Relaxed structures from a DFT study of these cases:
- a 2-atom Re cluster on bare GaN(10-10)
- a single Re adatom on bare GaN(10-10)
- a 3-atom Re cluster on bare GaN(10-10)
- a 4-atom Re cluster on bare GaN(10-10)
- a 5-atom Re cluster on bare GaN(10-10)
- a 6-atom Re cluster on bare GaN(10-10)

They can include metastable forms and reference structures, such as a clean host or a free molecule. Learned potentials proposed many of the starting structures, and made any amorphous part.

A slab (Ga48N48Re3, net moment 1 μB), relaxed in r2SCAN+rVV10 with the first 48 atoms held:
99
Lattice="10.8451 0 0 -4.9375 9.0948 0 0 0 27.6" pbc="T T F"
N 8.517 0.959 2
N 0.464 2.475 2
N 3.256 3.991 2
N 6.048 5.507 2
N -2.005 7.022 2
N 0.787 8.538 2
Ga 1.319 0.9 2.248
Ga 4.111 2.416 2.248
Ga 6.903 3.932 2.248
Ga -1.15 5.448 2.248
Ga 1.642 6.964 2.248
Ga 4.434 8.479 2.248
Ga 6.825 0.746 2.797
Ga -1.228 2.262 2.797
Ga 1.564 3.778 2.797
Ga 4.356 5.293 2.797
Ga -3.697 6.809 2.797
Ga -0.904 8.325 2.797
N 3.105 0.939 2.882
N 5.898 2.455 2.882
N -2.156 3.97 2.882
N 0.637 5.486 2.882
N 3.429 7.002 2.882
N -4.624 8.518 2.882
N 7.118 0.207 4.729
N -0.935 1.723 4.729
N 1.857 3.238 4.729
N 4.649 4.754 4.729
N -3.404 6.27 4.729
N -0.612 7.786 4.729
Ga -0.011 0.02 4.779
Ga 2.781 1.536 4.779
Ga 5.573 3.052 4.779
Ga -2.48 4.567 4.779
Ga 0.312 6.083 4.779
Ga 3.105 7.599 4.779
N 1.699 0.199 5.649
Ga 8.215 1.514 5.622
N 4.491 1.715 5.649
Ga 0.162 3.03 5.622
N 7.284 3.231 5.649
Ga 2.955 4.546 5.622
N -0.77 4.747 5.649
Ga 5.747 6.062 5.622
N 2.023 6.263 5.649
Ga -2.306 7.578 5.622
N 4.815 7.778 5.649
Ga 0.486 9.093 5.622
Ga 1.404 0.753 7.508
N 8.512 0.954 7.481
Ga 4.186 2.274 7.507
N 0.471 2.476 7.481
Ga 6.965 3.806 7.487
N 3.272 4.001 7.487
Ga -1.078 5.327 7.487
N 6.052 5.513 7.47
Ga 1.72 6.823 7.507
N -2.013 7.022 7.47
Ga 4.511 8.327 7.509
N 0.77 8.53 7.487
Ga 6.805 0.754 8.348
Ga -1.227 2.259 8.34
Ga 1.568 3.799 8.348
N 3.095 0.973 8.405
N 5.907 2.48 8.411
N -2.155 3.97 8.395
Ga 4.37 5.345 8.396
N 0.61 5.492 8.411
Ga -3.728 6.866 8.392
N 3.406 7.029 8.405
Ga -0.956 8.342 8.396
N -4.651 8.566 8.388
Ga -2.51 4.624 10.169
N -3.414 6.29 10.183
N 7.134 0.166 10.255
Ga 2.793 1.443 10.349
N -0.916 1.687 10.254
Ga 5.501 3.018 10.271
N 1.882 3.203 10.255
N 4.67 4.746 10.253
Ga 0.38 6.125 10.271
Ga 3.176 7.538 10.349
N -0.617 7.763 10.253
Ga -4.885 8.998 10.342
Ga 5.335 0.116 10.883
Ga 8.181 1.562 10.898
Ga 0.141 3.085 10.898
Ga 2.904 4.683 10.882
N 4.5 1.708 11.146
N 2.024 6.251 11.146
N 1.705 0.18 11.152
N 7.288 3.186 11.197
N -0.734 4.719 11.197
N 4.828 7.763 11.152
Ga 5.742 6.14 11.339
Ga -2.37 7.624 11.339
Re 7.098 4.445 12.739
Re -1.686 5.564 12.74
Re -2.675 4.929 14.68

A slab (Ga48N48Re3, net moment 1 μB), relaxed in PBEsol with the first 48 atoms held:
99
Lattice="10.8451 0 0 -4.9375 9.0948 0 0 0 27.6" pbc="T T F"
N 8.517 0.959 2
N 0.464 2.475 2
N 3.256 3.991 2
N 6.048 5.507 2
N -2.005 7.022 2
N 0.787 8.538 2
Ga 1.319 0.9 2.248
Ga 4.111 2.416 2.248
Ga 6.903 3.932 2.248
Ga -1.15 5.448 2.248
Ga 1.642 6.964 2.248
Ga 4.434 8.479 2.248
Ga 6.825 0.746 2.797
Ga -1.228 2.262 2.797
Ga 1.564 3.778 2.797
Ga 4.356 5.293 2.797
Ga -3.697 6.809 2.797
Ga -0.904 8.325 2.797
N 3.105 0.939 2.882
N 5.898 2.455 2.882
N -2.156 3.97 2.882
N 0.637 5.486 2.882
N 3.429 7.002 2.882
N -4.624 8.518 2.882
N 7.118 0.207 4.729
N -0.935 1.723 4.729
N 1.857 3.238 4.729
N 4.649 4.754 4.729
N -3.404 6.27 4.729
N -0.612 7.786 4.729
Ga -0.011 0.02 4.779
Ga 2.781 1.536 4.779
Ga 5.573 3.052 4.779
Ga -2.48 4.567 4.779
Ga 0.312 6.083 4.779
Ga 3.105 7.599 4.779
N 1.699 0.199 5.649
Ga 8.215 1.514 5.622
N 4.491 1.715 5.649
Ga 0.162 3.03 5.622
N 7.284 3.231 5.649
Ga 2.955 4.546 5.622
N -0.77 4.747 5.649
Ga 5.747 6.062 5.622
N 2.023 6.263 5.649
Ga -2.306 7.578 5.622
N 4.815 7.778 5.649
Ga 0.486 9.093 5.622
Ga 1.387 0.757 7.493
N 8.503 0.954 7.5
Ga 4.194 2.281 7.492
N 0.456 2.47 7.483
Ga 6.979 3.791 7.513
N 3.264 3.994 7.483
Ga -1.082 5.311 7.507
N 6.059 5.516 7.5
Ga 1.72 6.832 7.507
N -2.008 7.024 7.471
Ga 4.513 8.338 7.514
N 0.787 8.541 7.472
Ga 1.541 3.82 8.337
Ga 6.787 0.743 8.412
N 3.094 0.962 8.373
Ga 9.589 2.292 8.364
N 5.875 2.47 8.422
N 8.67 3.997 8.418
Ga 4.346 5.333 8.366
N 0.623 5.512 8.384
Ga -3.674 6.839 8.414
N 3.416 7.033 8.418
Ga -0.913 8.338 8.382
N -4.624 8.546 8.425
Ga 2.797 1.51 10.201
N 1.871 3.212 10.22
N -0.611 7.778 10.181
N 7.103 0.167 10.297
N 9.922 1.692 10.273
Ga 5.634 3.04 10.299
N 4.667 4.727 10.275
Ga 0.32 6.071 10.294
N -3.362 6.259 10.296
Ga 5.877 9.06 10.304
Ga 8.379 4.531 10.352
Ga 3.128 7.567 10.352
Ga 8.124 1.632 10.911
Ga 0.092 3.176 10.9
Ga 2.869 4.683 10.905
Ga 5.699 6.202 10.911
N 1.696 0.219 11.138
N 4.477 1.741 11.143
N -0.762 4.759 11.138
N 2.008 6.264 11.14
N 7.283 3.223 11.176
N 4.823 7.775 11.173
Ga -2.195 7.471 11.31
Ga 0.506 8.948 11.294
Re 2.152 0.301 13.013
Re 4.141 1.414 13.018
Re -0.805 8.204 13.397

A slab (Ga48N48Re3, net moment 1 μB), relaxed in rev-vdW-DF2 with the first 48 atoms held:
99
Lattice="10.8451 0 0 -4.9375 9.0948 0 0 0 27.6" pbc="T T F"
N 8.517 0.959 2
N 0.464 2.475 2
N 3.256 3.991 2
N 6.048 5.507 2
N -2.005 7.022 2
N 0.787 8.538 2
Ga 1.319 0.9 2.248
Ga 4.111 2.416 2.248
Ga 6.903 3.932 2.248
Ga -1.15 5.448 2.248
Ga 1.642 6.964 2.248
Ga 4.434 8.479 2.248
Ga 6.825 0.746 2.797
Ga -1.228 2.262 2.797
Ga 1.564 3.778 2.797
Ga 4.356 5.293 2.797
Ga -3.697 6.809 2.797
Ga -0.904 8.325 2.797
N 3.105 0.939 2.882
N 5.898 2.455 2.882
N -2.156 3.97 2.882
N 0.637 5.486 2.882
N 3.429 7.002 2.882
N -4.624 8.518 2.882
N 7.118 0.207 4.729
N -0.935 1.723 4.729
N 1.857 3.238 4.729
N 4.649 4.754 4.729
N -3.404 6.27 4.729
N -0.612 7.786 4.729
Ga -0.011 0.02 4.779
Ga 2.781 1.536 4.779
Ga 5.573 3.052 4.779
Ga -2.48 4.567 4.779
Ga 0.312 6.083 4.779
Ga 3.105 7.599 4.779
N 1.699 0.199 5.649
Ga 8.215 1.514 5.622
N 4.491 1.715 5.649
Ga 0.162 3.03 5.622
N 7.284 3.231 5.649
Ga 2.955 4.546 5.622
N -0.77 4.747 5.649
Ga 5.747 6.062 5.622
N 2.023 6.263 5.649
Ga -2.306 7.578 5.622
N 4.815 7.778 5.649
Ga 0.486 9.093 5.622
Ga 1.388 0.753 7.51
N 8.503 0.955 7.514
Ga 4.197 2.279 7.509
N 0.456 2.471 7.497
Ga 6.981 3.788 7.532
N 3.264 3.995 7.498
Ga -1.081 5.307 7.525
N 6.058 5.517 7.515
Ga 1.722 6.829 7.525
N -2.009 7.024 7.486
Ga 4.514 8.335 7.533
N 0.786 8.542 7.488
Ga 6.791 0.739 8.446
N 3.095 0.96 8.403
Ga 9.591 2.289 8.399
Ga 1.544 3.816 8.372
Ga 4.347 5.33 8.401
N 0.622 5.513 8.421
Ga -3.672 6.834 8.448
Ga -0.91 8.331 8.419
N 5.875 2.47 8.459
N 8.67 3.997 8.456
N 3.416 7.034 8.457
N -4.624 8.546 8.463
Ga 2.801 1.505 10.239
N -0.615 7.781 10.235
N 7.1 0.168 10.346
N 9.92 1.692 10.319
Ga 5.634 3.037 10.35
N 1.872 3.212 10.263
N 4.667 4.728 10.322
Ga 0.321 6.067 10.343
N -3.362 6.261 10.345
Ga 8.38 4.527 10.406
Ga 3.13 7.565 10.407
Ga 5.88 9.058 10.355
Ga 8.128 1.623 11.001
Ga 0.1 3.166 10.99
Ga 2.873 4.672 10.996
Ga 5.704 6.194 11.002
N 1.699 0.227 11.207
N 4.472 1.741 11.21
N -0.761 4.76 11.21
N 2.007 6.265 11.213
N 7.278 3.225 11.254
N 4.824 7.779 11.252
Ga -2.189 7.46 11.394
Ga 0.508 8.942 11.37
Re 2.131 0.329 13.092
Re 4.132 1.45 13.099
Re -0.812 8.227 13.5

A slab (Ga48N48Re3, net moment 1 μB), relaxed in PBEsol with the first 48 atoms held:
99
Lattice="10.8451 0 0 -4.9375 9.0948 0 0 0 27.6" pbc="T T F"
N 8.517 0.959 2
N 0.464 2.475 2
N 3.256 3.991 2
N 6.048 5.507 2
N -2.005 7.022 2
N 0.787 8.538 2
Ga 1.319 0.9 2.248
Ga 4.111 2.416 2.248
Ga 6.903 3.932 2.248
Ga -1.15 5.448 2.248
Ga 1.642 6.964 2.248
Ga 4.434 8.479 2.248
Ga 6.825 0.746 2.797
Ga -1.228 2.262 2.797
Ga 1.564 3.778 2.797
Ga 4.356 5.293 2.797
Ga -3.697 6.809 2.797
Ga -0.904 8.325 2.797
N 3.105 0.939 2.882
N 5.898 2.455 2.882
N -2.156 3.97 2.882
N 0.637 5.486 2.882
N 3.429 7.002 2.882
N -4.624 8.518 2.882
N 7.118 0.207 4.729
N -0.935 1.723 4.729
N 1.857 3.238 4.729
N 4.649 4.754 4.729
N -3.404 6.27 4.729
N -0.612 7.786 4.729
Ga -0.011 0.02 4.779
Ga 2.781 1.536 4.779
Ga 5.573 3.052 4.779
Ga -2.48 4.567 4.779
Ga 0.312 6.083 4.779
Ga 3.105 7.599 4.779
N 1.699 0.199 5.649
Ga 8.215 1.514 5.622
N 4.491 1.715 5.649
Ga 0.162 3.03 5.622
N 7.284 3.231 5.649
Ga 2.955 4.546 5.622
N -0.77 4.747 5.649
Ga 5.747 6.062 5.622
N 2.023 6.263 5.649
Ga -2.306 7.578 5.622
N 4.815 7.778 5.649
Ga 0.486 9.093 5.622
Ga 1.404 0.753 7.512
N 8.512 0.954 7.484
Ga 4.187 2.274 7.511
N 0.47 2.477 7.484
Ga 6.967 3.805 7.494
N 3.272 4.001 7.489
Ga -1.079 5.325 7.494
N 6.053 5.514 7.473
Ga 1.72 6.823 7.511
N -2.013 7.022 7.473
Ga 4.511 8.327 7.512
N 0.77 8.53 7.489
Ga 6.806 0.753 8.356
N 3.095 0.973 8.413
Ga -1.227 2.26 8.351
N 5.907 2.481 8.422
Ga 1.569 3.798 8.356
N -2.156 3.972 8.413
Ga 4.371 5.344 8.403
N 0.609 5.492 8.422
Ga -3.727 6.865 8.399
N 3.406 7.029 8.413
Ga -0.955 8.341 8.403
N -4.651 8.566 8.396
Ga -2.513 4.63 10.193
N -3.418 6.297 10.197
N 7.134 0.161 10.263
N -0.913 1.682 10.264
Ga 5.499 3.018 10.284
N 1.886 3.2 10.262
N 4.673 4.749 10.263
Ga 0.382 6.128 10.284
N -0.62 7.763 10.263
Ga 2.794 1.44 10.357
Ga 3.178 7.536 10.357
Ga -4.882 8.993 10.352
Ga 5.333 0.12 10.886
Ga 8.182 1.556 10.91
Ga 0.146 3.081 10.91
Ga 2.902 4.688 10.886
N 1.702 0.187 11.177
N 4.497 1.71 11.168
N 7.285 3.177 11.231
N -0.725 4.717 11.231
N 2.024 6.255 11.168
N 4.824 7.769 11.177
Ga 5.738 6.141 11.36
Ga -2.368 7.628 11.36
Re 7.096 4.447 12.744
Re -1.686 5.566 12.745
Re -2.668 4.915 14.677

A slab (Ga48N48Re3, net moment 1 μB), relaxed in rev-vdW-DF2 with the first 48 atoms held:
99
Lattice="10.8451 0 0 -4.9375 9.0948 0 0 0 27.6" pbc="T T F"
N 8.517 0.959 2
N 0.464 2.475 2
N 3.256 3.991 2
N 6.048 5.507 2
N -2.005 7.022 2
N 0.787 8.538 2
Ga 1.319 0.9 2.248
Ga 4.111 2.416 2.248
Ga 6.903 3.932 2.248
Ga -1.15 5.448 2.248
Ga 1.642 6.964 2.248
Ga 4.434 8.479 2.248
Ga 6.825 0.746 2.797
Ga -1.228 2.262 2.797
Ga 1.564 3.778 2.797
Ga 4.356 5.293 2.797
Ga -3.697 6.809 2.797
Ga -0.904 8.325 2.797
N 3.105 0.939 2.882
N 5.898 2.455 2.882
N -2.156 3.97 2.882
N 0.637 5.486 2.882
N 3.429 7.002 2.882
N -4.624 8.518 2.882
N 7.118 0.207 4.729
N -0.935 1.723 4.729
N 1.857 3.238 4.729
N 4.649 4.754 4.729
N -3.404 6.27 4.729
N -0.612 7.786 4.729
Ga -0.011 0.02 4.779
Ga 2.781 1.536 4.779
Ga 5.573 3.052 4.779
Ga -2.48 4.567 4.779
Ga 0.312 6.083 4.779
Ga 3.105 7.599 4.779
N 1.699 0.199 5.649
Ga 8.215 1.514 5.622
N 4.491 1.715 5.649
Ga 0.162 3.03 5.622
N 7.284 3.231 5.649
Ga 2.955 4.546 5.622
N -0.77 4.747 5.649
Ga 5.747 6.062 5.622
N 2.023 6.263 5.649
Ga -2.306 7.578 5.622
N 4.815 7.778 5.649
Ga 0.486 9.093 5.622
Ga 1.406 0.749 7.53
N 8.512 0.955 7.498
Ga 4.188 2.271 7.53
N 0.47 2.477 7.498
Ga 6.968 3.802 7.511
N 3.272 4.001 7.504
Ga -1.077 5.323 7.511
N 6.053 5.515 7.489
Ga 1.722 6.82 7.53
N -2.014 7.023 7.489
Ga 4.513 8.324 7.53
N 0.77 8.531 7.504
Ga 6.808 0.75 8.389
Ga -1.225 2.257 8.384
Ga 1.57 3.794 8.389
N -2.157 3.973 8.445
Ga 4.372 5.339 8.437
Ga -3.723 6.858 8.44
Ga -0.951 8.337 8.437
N -4.65 8.565 8.434
N 3.095 0.973 8.451
N 5.907 2.481 8.458
N 0.61 5.493 8.458
N 3.406 7.029 8.451
Ga -2.51 4.624 10.238
N 7.132 0.162 10.307
N -0.913 1.681 10.307
Ga 5.505 3.015 10.334
N 1.887 3.202 10.307
N 4.676 4.752 10.31
Ga 0.38 6.121 10.334
N -3.418 6.296 10.255
N -0.625 7.762 10.311
Ga 2.797 1.439 10.409
Ga 3.177 7.533 10.409
Ga -4.882 8.992 10.402
Ga 5.336 0.11 10.974
Ga 8.192 1.54 11.001
Ga 0.154 3.064 11.001
Ga 2.909 4.679 10.974
N 4.5 1.715 11.243
N 2.018 6.255 11.243
N 1.698 0.195 11.253
N 7.292 3.18 11.3
N -0.731 4.712 11.3
N 4.819 7.776 11.253
Ga 5.738 6.136 11.444
Ga -2.364 7.625 11.444
Re 7.102 4.428 12.845
Re -1.674 5.551 12.845
Re -2.647 4.876 14.793

A slab (Ga48N48Re4), relaxed in r2SCAN+rVV10 with the first 48 atoms held:
100
Lattice="10.8451 0 0 -4.9375 9.0948 0 0 0 27.6" pbc="T T F"
N 8.517 0.959 2
N 0.464 2.475 2
N 3.256 3.991 2
N 6.048 5.507 2
N -2.005 7.022 2
N 0.787 8.538 2
Ga 1.319 0.9 2.248
Ga 4.111 2.416 2.248
Ga 6.903 3.932 2.248
Ga -1.15 5.448 2.248
Ga 1.642 6.964 2.248
Ga 4.434 8.479 2.248
Ga 6.825 0.746 2.797
Ga -1.228 2.262 2.797
Ga 1.564 3.778 2.797
Ga 4.356 5.293 2.797
Ga -3.697 6.809 2.797
Ga -0.904 8.325 2.797
N 3.105 0.939 2.882
N 5.898 2.455 2.882
N -2.156 3.97 2.882
N 0.637 5.486 2.882
N 3.429 7.002 2.882
N -4.624 8.518 2.882
N 7.118 0.207 4.729
N -0.935 1.723 4.729
N 1.857 3.238 4.729
N 4.649 4.754 4.729
N -3.404 6.27 4.729
N -0.612 7.786 4.729
Ga -0.011 0.02 4.779
Ga 2.781 1.536 4.779
Ga 5.573 3.052 4.779
Ga -2.48 4.567 4.779
Ga 0.312 6.083 4.779
Ga 3.105 7.599 4.779
N 1.699 0.199 5.649
Ga 8.215 1.514 5.622
N 4.491 1.715 5.649
Ga 0.162 3.03 5.622
N 7.284 3.231 5.649
Ga 2.955 4.546 5.622
N -0.77 4.747 5.649
Ga 5.747 6.062 5.622
N 2.023 6.263 5.649
Ga -2.306 7.578 5.622
N 4.815 7.778 5.649
Ga 0.486 9.093 5.622
Ga 1.374 0.765 7.477
N 8.516 0.967 7.497
Ga 4.189 2.287 7.485
N 0.468 2.482 7.477
Ga 6.985 3.794 7.495
N 3.253 3.989 7.475
Ga -1.074 5.309 7.507
N 6.035 5.504 7.493
Ga 1.725 6.826 7.506
N -1.999 7.031 7.491
Ga 4.5 8.342 7.504
N 0.791 8.541 7.479
Ga 6.802 0.751 8.4
N 3.087 0.932 8.356
Ga -1.226 2.306 8.381
N 5.883 2.474 8.383
Ga 1.54 3.838 8.378
N 8.671 3.998 8.399
Ga 4.31 5.315 8.393
N 0.616 5.53 8.384
Ga -3.707 6.83 8.351
N 3.419 7.032 8.4
Ga -0.879 8.335 8.4
N -4.63 8.546 8.408
Ga 2.748 1.577 10.12
Ga 5.663 3.113 10.226
N 1.86 3.245 10.187
N 7.129 0.161 10.265
N -0.902 1.719 10.267
Ga -2.43 4.517 10.326
N 4.636 4.736 10.272
Ga 0.366 6.017 10.319
N 7.454 6.24 10.254
Ga 3.117 7.526 10.334
N -0.55 7.779 10.277
Ga 5.817 9.072 10.271
Ga 8.148 1.629 10.878
N 4.493 1.75 10.936
Ga 5.662 6.189 10.885
Ga -2.276 7.582 10.952
N 1.68 0.127 11.14
N 7.296 3.22 11.137
N -0.77 4.764 11.122
N 2.031 6.242 11.133
Ga 0.162 3.138 11.16
N 4.814 7.771 11.157
Ga 2.888 4.57 11.268
Ga 0.603 8.96 11.367
Re 4.15 1.621 12.748
Re 1.964 1.014 12.817
Re 0.79 2.848 13.64
Re 2.935 3.494 13.677

A slab (Ga48N48Re4), relaxed in r2SCAN+rVV10 with the first 48 atoms held:
100
Lattice="10.8451 0 0 -4.9375 9.0948 0 0 0 27.6" pbc="T T F"
N 8.517 0.959 2
N 0.464 2.475 2
N 3.256 3.991 2
N 6.048 5.507 2
N -2.005 7.022 2
N 0.787 8.538 2
Ga 1.319 0.9 2.248
Ga 4.111 2.416 2.248
Ga 6.903 3.932 2.248
Ga -1.15 5.448 2.248
Ga 1.642 6.964 2.248
Ga 4.434 8.479 2.248
Ga 6.825 0.746 2.797
Ga -1.228 2.262 2.797
Ga 1.564 3.778 2.797
Ga 4.356 5.293 2.797
Ga -3.697 6.809 2.797
Ga -0.904 8.325 2.797
N 3.105 0.939 2.882
N 5.898 2.455 2.882
N -2.156 3.97 2.882
N 0.637 5.486 2.882
N 3.429 7.002 2.882
N -4.624 8.518 2.882
N 7.118 0.207 4.729
N -0.935 1.723 4.729
N 1.857 3.238 4.729
N 4.649 4.754 4.729
N -3.404 6.27 4.729
N -0.612 7.786 4.729
Ga -0.011 0.02 4.779
Ga 2.781 1.536 4.779
Ga 5.573 3.052 4.779
Ga -2.48 4.567 4.779
Ga 0.312 6.083 4.779
Ga 3.105 7.599 4.779
N 1.699 0.199 5.649
Ga 8.215 1.514 5.622
N 4.491 1.715 5.649
Ga 0.162 3.03 5.622
N 7.284 3.231 5.649
Ga 2.955 4.546 5.622
N -0.77 4.747 5.649
Ga 5.747 6.062 5.622
N 2.023 6.263 5.649
Ga -2.306 7.578 5.622
N 4.815 7.778 5.649
Ga 0.486 9.093 5.622
Ga 1.408 0.778 7.47
N 8.509 0.958 7.478
Ga 4.2 2.288 7.5
N 0.468 2.481 7.478
Ga 6.973 3.794 7.509
N 3.257 4.002 7.51
Ga -1.073 5.314 7.509
N 6.044 5.505 7.476
Ga 1.7 6.819 7.5
N -2.001 7.025 7.475
Ga 4.488 8.337 7.47
N 0.778 8.543 7.51
Ga -1.262 2.324 8.345
N -4.621 8.512 8.304
Ga 6.811 0.798 8.391
N 3.098 0.956 8.38
N 5.879 2.493 8.423
Ga 1.529 3.818 8.39
N -2.176 4.008 8.386
Ga 4.38 5.316 8.417
N 0.613 5.523 8.423
Ga -3.689 6.797 8.386
N 3.417 7.018 8.381
Ga -0.935 8.317 8.417
Ga -0.024 0.043 10.051
Ga 2.88 1.602 10.207
N -0.925 1.704 10.151
N -3.381 6.23 10.206
Ga 2.995 7.552 10.208
N 7.118 0.196 10.276
N 1.865 3.232 10.274
Ga 8.405 4.492 10.323
N 4.717 4.753 10.329
N -0.649 7.729 10.329
Ga 5.632 3.012 10.375
Ga 0.313 6.013 10.375
Ga 5.328 0.107 10.908
N 1.726 0.218 10.945
Ga 2.916 4.685 10.908
N 4.785 7.766 10.943
N -0.759 4.684 11.149
Ga 8.231 1.558 11.16
N 4.489 1.706 11.152
Ga 0.119 3.041 11.157
N 7.328 3.187 11.151
N 2.03 6.259 11.153
Ga 5.863 6.046 11.277
Ga -2.354 7.471 11.279
Re 1.223 0.34 12.749
Re 4.95 8.253 12.749
Re -0.835 1.537 13.239
Re 6.909 7.241 13.5

A slab (Ga48N48Re4), relaxed in r2SCAN+rVV10 with the first 48 atoms held:
100
Lattice="10.8451 0 0 -4.9375 9.0948 0 0 0 27.6" pbc="T T F"
N 8.517 0.959 2
N 0.464 2.475 2
N 3.256 3.991 2
N 6.048 5.507 2
N -2.005 7.022 2
N 0.787 8.538 2
Ga 1.319 0.9 2.248
Ga 4.111 2.416 2.248
Ga 6.903 3.932 2.248
Ga -1.15 5.448 2.248
Ga 1.642 6.964 2.248
Ga 4.434 8.479 2.248
Ga 6.825 0.746 2.797
Ga -1.228 2.262 2.797
Ga 1.564 3.778 2.797
Ga 4.356 5.293 2.797
Ga -3.697 6.809 2.797
Ga -0.904 8.325 2.797
N 3.105 0.939 2.882
N 5.898 2.455 2.882
N -2.156 3.97 2.882
N 0.637 5.486 2.882
N 3.429 7.002 2.882
N -4.624 8.518 2.882
N 7.118 0.207 4.729
N -0.935 1.723 4.729
N 1.857 3.238 4.729
N 4.649 4.754 4.729
N -3.404 6.27 4.729
N -0.612 7.786 4.729
Ga -0.011 0.02 4.779
Ga 2.781 1.536 4.779
Ga 5.573 3.052 4.779
Ga -2.48 4.567 4.779
Ga 0.312 6.083 4.779
Ga 3.105 7.599 4.779
N 1.699 0.199 5.649
Ga 8.215 1.514 5.622
N 4.491 1.715 5.649
Ga 0.162 3.03 5.622
N 7.284 3.231 5.649
Ga 2.955 4.546 5.622
N -0.77 4.747 5.649
Ga 5.747 6.062 5.622
N 2.023 6.263 5.649
Ga -2.306 7.578 5.622
N 4.815 7.778 5.649
Ga 0.486 9.093 5.622
N 0.784 8.544 7.446
Ga 1.381 0.756 7.52
N 8.544 0.96 7.452
Ga 4.186 2.278 7.498
N 0.441 2.467 7.508
Ga 6.99 3.802 7.52
N 3.257 3.989 7.482
Ga -1.083 5.289 7.509
N 6.067 5.522 7.508
Ga 1.712 6.835 7.492
N -2.02 7 7.452
Ga 4.531 8.336 7.509
Ga 6.827 0.803 8.29
Ga 1.552 3.784 8.348
Ga 4.357 5.307 8.348
Ga -0.953 8.354 8.29
N 3.093 0.986 8.412
Ga 9.569 2.262 8.44
N 5.865 2.49 8.412
N -2.167 3.992 8.434
N 0.648 5.495 8.396
Ga -3.671 6.85 8.44
N 3.415 6.997 8.396
N -4.636 8.54 8.434
N 7.189 0.203 10.057
N -0.648 7.724 10.057
Ga 0.232 6.025 10.24
Ga 3.198 7.635 10.24
Ga 2.78 1.46 10.327
N 9.865 1.659 10.336
Ga 5.638 3.011 10.327
N 1.881 3.224 10.278
N 4.649 4.726 10.279
N -3.326 6.274 10.336
Ga 8.368 4.512 10.384
Ga -4.903 9.082 10.384
Ga 0.548 8.98 10.754
Ga 0.066 3.113 10.906
Ga 2.885 4.675 10.919
Ga 5.73 6.188 10.906
N 1.721 0.191 11.162
N 4.503 1.694 11.243
N 7.279 3.208 11.162
N -0.746 4.721 11.156
N 1.997 6.309 11.25
N 4.824 7.745 11.156
Ga 8.073 1.499 11.276
Ga -2.216 7.69 11.277
Re 1.354 7.494 12.759
Re 4.99 0.796 12.972
Re 7.184 0.391 13.534
Re -0.803 7.83 13.534

A slab (Ga48N48Re4), relaxed in r2SCAN+rVV10 with the first 48 atoms held:
100
Lattice="10.8451 0 0 -4.9375 9.0948 0 0 0 27.6" pbc="T T F"
N 8.517 0.959 2
N 0.464 2.475 2
N 3.256 3.991 2
N 6.048 5.507 2
N -2.005 7.022 2
N 0.787 8.538 2
Ga 1.319 0.9 2.248
Ga 4.111 2.416 2.248
Ga 6.903 3.932 2.248
Ga -1.15 5.448 2.248
Ga 1.642 6.964 2.248
Ga 4.434 8.479 2.248
Ga 6.825 0.746 2.797
Ga -1.228 2.262 2.797
Ga 1.564 3.778 2.797
Ga 4.356 5.293 2.797
Ga -3.697 6.809 2.797
Ga -0.904 8.325 2.797
N 3.105 0.939 2.882
N 5.898 2.455 2.882
N -2.156 3.97 2.882
N 0.637 5.486 2.882
N 3.429 7.002 2.882
N -4.624 8.518 2.882
N 7.118 0.207 4.729
N -0.935 1.723 4.729
N 1.857 3.238 4.729
N 4.649 4.754 4.729
N -3.404 6.27 4.729
N -0.612 7.786 4.729
Ga -0.011 0.02 4.779
Ga 2.781 1.536 4.779
Ga 5.573 3.052 4.779
Ga -2.48 4.567 4.779
Ga 0.312 6.083 4.779
Ga 3.105 7.599 4.779
N 1.699 0.199 5.649
Ga 8.215 1.514 5.622
N 4.491 1.715 5.649
Ga 0.162 3.03 5.622
N 7.284 3.231 5.649
Ga 2.955 4.546 5.622
N -0.77 4.747 5.649
Ga 5.747 6.062 5.622
N 2.023 6.263 5.649
Ga -2.306 7.578 5.622
N 4.815 7.778 5.649
Ga 0.486 9.093 5.622
Ga 1.395 0.758 7.506
N 8.512 0.956 7.469
Ga 4.174 2.281 7.499
N 0.476 2.477 7.466
Ga 6.959 3.79 7.477
N 3.252 4.005 7.503
Ga -1.063 5.33 7.475
N 6.04 5.501 7.477
Ga 1.729 6.823 7.518
N -2.008 7.028 7.483
Ga 4.502 8.335 7.507
N 0.797 8.543 7.5
Ga -1.223 2.262 8.349
N -2.151 3.979 8.322
Ga 6.844 0.77 8.405
N 3.09 0.969 8.411
N 5.888 2.47 8.385
Ga 1.538 3.787 8.39
Ga 4.352 5.349 8.412
N 0.609 5.505 8.425
Ga 7.103 6.841 8.367
N 3.408 7.042 8.429
Ga -0.921 8.363 8.356
N 6.202 8.541 8.382
Ga -2.473 4.585 10.092
N 9.93 1.678 10.151
Ga 5.483 3.017 10.228
N -3.391 6.256 10.211
N 7.171 0.203 10.308
Ga 2.791 1.498 10.341
N 1.843 3.207 10.29
N 4.659 4.757 10.274
Ga 0.377 6.093 10.298
N -0.593 7.769 10.274
Ga 5.893 9.028 10.301
Ga 3.17 7.556 10.387
Ga 5.381 0.146 10.905
Ga 2.884 4.677 10.896
Ga -2.4 7.712 10.888
N 7.262 3.231 10.967
N 1.677 0.201 11.136
N 4.49 1.712 11.143
Ga 0.151 2.912 11.149
N -0.772 4.722 11.12
Ga 8.288 1.522 11.202
N 2.018 6.255 11.171
N 4.852 7.744 11.184
Ga 5.753 6.1 11.392
Re 7.166 4.128 12.681
Re -1.406 4.269 12.882
Re 9.502 1.986 13.418
Re 7.462 2.5 14.289
